Simulation summary

[r2SCAN] A15 V3Ir (space group Pm-3n), at 300 K (remark: metallic, and in good metals electrons carry most of the heat; the lattice part leaves out scattering by electrons, so may be too high): electronic thermal conductivity by Wiedemann Franz at 300 K = 44 W/(m K), lattice thermal conductivity = 44 W/(m K), isotopically pure lattice thermal conductivity = 44 W/(m K), lattice thermal conductivity in 100 nm grains = 23 W/(m K), lattice thermal diffusivity = 16 mm²/s, isochoric heat capacity = 2.79 MJ/(m³ K), heat capacity weighted anharmonic linewidth percent of frequency = 0.16
[r2SCAN] L1₁-ordered CuPt, calculated at 300 K (remark: metallic, and in good metals electrons carry most of the heat; the lattice part leaves out scattering by electrons, so may be too high): electronic thermal conductivity by Wiedemann Franz at 300 K = 220 W/(m K), lattice thermal conductivity = 6.0 W/(m K), isotopically pure lattice thermal conductivity = 6.0 W/(m K), lattice thermal conductivity in 100 nm grains = 4.6 W/(m K), lattice thermal diffusivity = 2.0 mm²/s, isochoric heat capacity = 2.92 MJ/(m³ K), heat capacity weighted anharmonic linewidth percent of frequency = 2.8
[r2SCAN] D022 Al3Ti, calculated at 300 K (remark: metallic, and in good metals electrons carry most of the heat; the lattice part leaves out scattering by electrons, so may be too high): electronic thermal conductivity by Wiedemann Franz at 300 K = 77 W/(m K), lattice thermal conductivity (a) = 49 W/(m K), lattice thermal conductivity (b) = 49 W/(m K), lattice thermal conductivity (c) = 21 W/(m K); vs experiment: thermal conductivity = 33.5 W/(m K)
[r2SCAN] ThSi2-type YSi2 (space group I41/amd), at 300 K (remark: metallic, and in good metals electrons carry most of the heat; the lattice part leaves out scattering by electrons, so may be too high): electronic thermal conductivity by Wiedemann Franz at 300 K (PBEsol) = 27 W/(m K), lattice thermal conductivity (a) = 3.5 W/(m K), lattice thermal conductivity (b) = 3.5 W/(m K), lattice thermal conductivity (c) = 2.0 W/(m K)
[r2SCAN] AlV2C MAX phase (space group P6_3/mmc, hexagonal), calculated at 300 K (remark: metallic, and in good metals electrons carry most of the heat; the lattice part leaves out scattering by electrons, so may be too high): electronic thermal conductivity by Wiedemann Franz at 300 K = 40 W/(m K), lattice thermal conductivity (a) = 110 W/(m K), lattice thermal conductivity (b) = 110 W/(m K), lattice thermal conductivity (c) = 38 W/(m K); vs experiment: thermal conductivity = 19 W/(m K) (298 K, lattice part), thermal conductivity = 48 W/(m K) (298 K)
[r2SCAN] cubic TaTi7C8 (space group Fm-3m, cubic), calculated at 300 K (remark: metallic, and in good metals electrons carry most of the heat; the lattice part leaves out scattering by electrons, so may be too high): electronic thermal conductivity by Wiedemann Franz at 300 K = 55 W/(m K), lattice thermal conductivity = 26 W/(m K), isotopically pure lattice thermal conductivity = 27 W/(m K), lattice thermal conductivity in 100 nm grains = 13 W/(m K), lattice thermal diffusivity = 9.3 mm²/s, isochoric heat capacity = 2.78 MJ/(m³ K), heat capacity weighted anharmonic linewidth percent of frequency = 0.52
[r2SCAN] Nb5Ge3 (space group I4/mcm), at 300 K (remark: metallic, and in good metals electrons carry most of the heat; the lattice part leaves out scattering by electrons, so may be too high): electronic thermal conductivity by Wiedemann Franz at 300 K = 21 W/(m K), lattice thermal conductivity = 12 W/(m K), isotopically pure lattice thermal conductivity = 13 W/(m K), lattice thermal conductivity in 100 nm grains = 7.6 W/(m K), lattice thermal diffusivity = 5.4 mm²/s, isochoric heat capacity = 2.28 MJ/(m³ K), heat capacity weighted anharmonic linewidth percent of frequency = 0.31
[r2SCAN] B19 PtMo, calculated at 300 K (remark: metallic, and in good metals electrons carry most of the heat; the lattice part leaves out scattering by electrons, so may be too high): electronic thermal conductivity by Wiedemann Franz at 300 K = 41 W/(m K), lattice thermal conductivity (a) = 11 W/(m K), lattice thermal conductivity (b) = 28 W/(m K), lattice thermal conductivity (c) = 8.5 W/(m K)
[r2SCAN] monoclinic Nb2Se (space group C2/m, monoclinic), calculated at 300 K (remark: metallic, and in good metals electrons carry most of the heat; the lattice part leaves out scattering by electrons, so may be too high): electronic thermal conductivity by Wiedemann Franz at 300 K = 6.7 W/(m K), lattice thermal conductivity (a) = 4.9 W/(m K), lattice thermal conductivity (b) = 11 W/(m K), lattice thermal conductivity (c) = 5.0 W/(m K)
[r2SCAN] Pt5Se4 (space group P21/c), at 300 K (remark: metallic, and in good metals electrons carry most of the heat; the lattice part leaves out scattering by electrons, so may be too high): electronic thermal conductivity by Wiedemann Franz at 300 K (PBEsol) = 33 W/(m K), lattice thermal conductivity within one 100 nm grain (a) = 6.1 W/(m K), lattice thermal conductivity within one 100 nm grain (b) = 7.1 W/(m K), lattice thermal conductivity within one 100 nm grain (c) = 2.2 W/(m K)
[r2SCAN+rVV10] 1T-PtTe2, calculated at 300 K (remark: metallic, and in good metals electrons carry most of the heat; the lattice part leaves out scattering by electrons, so may be too high): electronic thermal conductivity by Wiedemann Franz at 300 K (r2SCAN) = 22 W/(m K), lattice thermal conductivity = 13 W/(m K), isotopically pure lattice thermal conductivity = 14 W/(m K), lattice thermal conductivity in 100 nm grains = 8.4 W/(m K), lattice thermal diffusivity = 8.2 mm²/s, isochoric heat capacity = 1.61 MJ/(m³ K), heat capacity weighted anharmonic linewidth percent of frequency = 0.46
[r2SCAN] orthorhombic ZrSi2 (space group Cmcm, orthorhombic), calculated at 300 K (remark: metallic, and in good metals electrons carry most of the heat; the lattice part leaves out scattering by electrons, so may be too high): electronic thermal conductivity by Wiedemann Franz at 300 K = 43 W/(m K), lattice thermal conductivity = 23 W/(m K), isotopically pure lattice thermal conductivity = 25 W/(m K), lattice thermal conductivity in 100 nm grains = 14 W/(m K), lattice thermal diffusivity = 10 mm²/s, isochoric heat capacity = 2.16 MJ/(m³ K), heat capacity weighted anharmonic linewidth percent of frequency = 0.55; vs experiment: thermal conductivity = 15.6 W/(m K) (293 K)